DFT results

According to RPBE//rev-vdW-DF2, Rh(PF3)* → Rh* + PF3* on the Al/Rh-terminated (110) surface of RhAl has an energy barrier for the surface reaction from the adsorbed initial state of 1.08 eV.

At the ωB97X-D3(BJ) level, gaseous PF5⁻ (doublet, anion of: phosphorus pentafluoride) shows a min. P-F distance (centre to ligand) of 1.608 Å, a largest P–F separation between centre and ligand of 1.668 Å, a smallest F–P–F valence angle of 90 degrees and a largest ∠F–P–F of 178 degrees.

At the RPBE-D3//r2SCAN+rVV10 level, AlMe3 adsorbed on bare amorphous InGaZnO4 (coverage 0.86 per nm², reacted: split into AlC2H6 (on O and Zn) and CH3 (on In), 1 Al-C bond opened) (remark: not checked against measurements; one small patch, and a learned potential made the glass; counts from the monomer, though the vapour can be largely dimers; other products may be lower) shows a reaction energy for chemisorption from the gas, with reaction at the surface (negative = exothermic) of -3.32 eV.

At the rev-vdW-DF2 level, the surface reaction CCHCHCC_ads → CCHCHC_ads + C_ads over Ir(211) (remark: not checked against measurements) shows a ΔE of reaction with adsorbates at infinite separation of -0.04 eV.

According to ωB97M-V//ωB97X-D3(BJ), the gas-phase dissociation ZnH(hmds)⁺ → ZnH⁺ + hmds (hmds: bis(trimethylsilyl)amido) (remark: not checked against measurements) has a 0 K dissociation energy of 3.79 eV.

At the r2SCAN+rVV10 level, a free-standing (210) film of 8 cation layers cut from antipolar orthorhombic (Pbca) Hf0.5Zr0.5O2 (indexed on a 10.0 × 5.2 × 5.1 Å cell, Hf and Zr in alternate planes, bare) (remark: not checked against measurements) shows an effective coordination number in cation layer 7, counted from the surface with the higher vacuum level of 6.7 and an effective coordination number in cation layer 8, counted from the surface with the higher vacuum level of 5.3.

At the r2SCAN level, HfO2 in the polar orthorhombic Pca2_1 structure with Al replacing 12.5% and Ti replacing 6.25% of the cations, charge-balanced by vacancies on 3.12% of the O sites (stress-free, one quasi-random Hf26Al4Ti2O62 cell) (remark: the polar phase is strongly distorted) shows an average low-frequency dielectric constant at constant strain of 28.4, a static dielectric constant along the long a axis at fixed strain of 19.8, a clamped static relative permittivity along b of 27.8 and an ε33^S (static, polar axis c) of 37.5.

At the PBEsol ΔSCF on r2SCAN+rVV10 geometries level, a surface Zn atom (bonded to 2 O, and to 2 Cl of the adsorbate; 0.2 Å above the adsorbate-free surface's top heavy atom) beside the adsorbed product of the step MoO2Cl* → MoO2* + Cl* (earlier: MoO2Cl2 dissociates at its bond to Cl) on adsorbate-free wurtzite-type ZnO(10-10) (coverage 0.75 per nm²) (remark: its lab check passed, but had no case like this; its calibration, in a metal, may not carry over; the product may have lower forms) shows a Zn 2p3/2 binding energy (referenced to the vacuum level of the adsorbate-free surface, calibrated to one measured line) of 1027.01 eV.

At the rev-vdW-DF2 level, H2* → 2 H* on O-precovered Rh(111) (11.9 O/nm²) (1.01 nm² cell) shows a H–H distance at the transition state (breaking bond) of 1.26 Å, a magnitude of the TS imaginary frequency with the slab atoms held fixed of 751 cm⁻¹, a net Bader charge of the adsorbate at the transition state of 0.04 e and a ZPE correction to the forward barrier of -0.07 eV.

According to ωB97M-V/SMD//B3LYP-D4, the reaction of the OH⁻ anion with Ge(SiH3)2(OH)–SiH3 (model compound for SiGe) that cleaves the Ge–Si linkage in water (3 further explicit waters, etchant at 1 mol/L, direct path with no adduct) (remark: this method missed its lab check) has an E_elec(RC) rel. to isolated reactants of -53.2 kJ mol⁻¹, an electronic energy of the reaction intermediate (bond broken, new group bound to the centre) relative to the isolated reactants of 11.2 kJ mol⁻¹, an electronic energy ΔE of the second TS (transfer of H) measured from the separated reactants of 39.2 kJ mol⁻¹ and a ΔE_elec of the product complex vs. separated reactants of -53.9 kJ mol⁻¹.

According to HSE06, interstitial H near the interface of nitrided SiO2 on 4H-SiC(11-20) (5.3 Å into the 4H-SiC from interface 2, bonded to 1 C + 1 Si at charge +1, bonded to 4 Si at charge -1) (remark: one site in one model; its depth differs with its charge; this method missed its lab check; includes rebonding) has a 1D configuration coordinate offset ΔQ, charge states +1/-1 of 3.9 amu^½ Å.

At the ωB97M-V//ωB97X-D3(BJ) level, ion-pair production in the gas phase (e + GeH3Cl → GeH2Cl⁺ + H⁻ + e) (remark: not checked against measurements) shows an Eth (thermochemical, 0 K) of 10.66 eV.

At the scalar-relativistic r2SCAN level, the rubidium–technetium neutral-atom pair in isolation (lowest electronic state found) shows an E(next) − E(lowest) for the electron configurations found at R = 1.5 Å of 0.03 eV, an E(next) − E(lowest) for the electron configurations found at R = 1.6 Å of 0.04 eV, an E(next) − E(lowest) for the electron configurations found at R = 1.8 Å of 0.36 eV, an E(next) − E(lowest) for the electron configurations found at R = 2 Å of 0.27 eV, an E(next) − E(lowest) for the electron configurations found at R = 2.2 Å of 0.03 eV and an E(next) − E(lowest) for the electron configurations found at R = 2.4 Å of 0.15 eV.

At the optB88-vdW on rev-vdW-DF2 geometries level, an ordered monolayer of the phosphonic acid C6H7O3P (R-PO(OH)2 → RPO3H* + ½ H2, R = phenyl) on pristine Cu(111) (5.21 molecules per nm², 2 per cell) (remark: not checked against measurements) shows a per-molecule reaction energy ΔEr (from the uncoated surface and gaseous reactant, ΔEr < 0 favorable) of -1.46 eV.

At the B2GP-PLYP-D3(BJ)//ωB97X-D3(BJ) level, gaseous RuCl3(NH2) (name: amidotrichlororuthenium) (remark: not checked against measurements; spin-contaminated) shows a vertical ionization potential of 9.01 eV.

At the DD-PBE0 on HSE06 geometries level, a Ni substitutional on Si in 4H-silicon carbide (4H polytype, charge 0, spin 1, on the hexagonal site of Si, about Cs symmetry, nucleus: Ni with 4 C at 1.95 to 1.97 Å, part of the defect and with the most spin) (remark: transition-metal guests' couplings missed their lab check; the orbital term is left out, and may be large) shows a b(⁶¹Ni) (A∥ = a_iso + 2b) of -21.0 MHz.